[a mean-field microkinetic model on RPBE//rev-vdW-DF2 (worse than guessing on published processes)] thermal ALD of Mo on Mo(110) from Mo(CH2CHCHCH2)3, then O2, then NH3, doses: 10 Pa for 2 s then 100 Pa for 10 s then 100 Pa for 10 s, with 5 s purges (remark: this model missed its lab check; depends on steps whose barriers are unknown; the precursor already loosens a ligand as it lands; the model has no sink for the precursor's carbon, so any that stays limits growth; saturation is unsure, as dense layers rebuild the surface; self-limited growth): net Mo growth per cycle (400 °C) = 1.3 atoms/nm²